| crystal | space group | system | experimental value | theory | remark | result |
|---|---|---|---|---|---|---|
| WVS3Se | Imm2 | - | - | r2SCAN+D3(BJ) | - | density of states within about 0.4 eV of the Fermi level 0.135 states/eV per atom; spin polarisation near the Fermi level -54.20 %; largest spin moment on one atom 1.014 μB |
| VCoAs | - | thin film exposing the (110) face, slab thickness of about 8 Å, indexed in the ordered cell, Co atoms nearest the surface replaced with Ir | - | PBEsol | - | ionization potential 4.96 eV |
| monoclinic Y2O3 | - | barium at the yttrium position (site 2 of 3), on 1 of 12 sublattice sites | - | PBEsol | - | net spin moment of the cell 1 μB; largest spin moment on one atom 0.330 μB |
| rock-salt MgSe | Fm-3m | Ir substituting for Mg, 1 in 16 | undoped MgSe (zinc blende, F-43m): band gap = 4.05 eV (300 K) | HSE06 | - | calculated widest gap near the Fermi level 1.793 eV; calculated gap between filled and empty levels 0.000 eV; net spin moment of the cell 1 μB; largest spin moment on one atom 0.636 μB |
| Ag2HgGeS3Te(010) surface | Cm, no. 8 | t_film = 12.0 Å | - | mBEEF | - | electron affinity 4.94 eV |
| Cd6S5Se | P1, no. 1 | arsenic at the sulfur position (site 2 of 3), on 1 of 15 sublattice sites | - | r2SCAN | - | net spin moment of the cell 1 μB; largest spin moment on one atom 0.368 μB |
| Cr3W3Pt2 | R32 | - | - | PBEsol+DMFT | - | largest lasting moment of a d shell in the paramagnet 0.739 μB; largest instantaneous moment of a d shell 2.116 μB; mass enhancement of the quasiparticles 1.572 |
| W3RuIr2(110) surface | P4/mmm, no. 123 | t_film = 7.8 Å | - | r2SCAN+SOC | doubtful: it includes the strain energy of another functional's geometry | surface energy 3.59 J/m2 |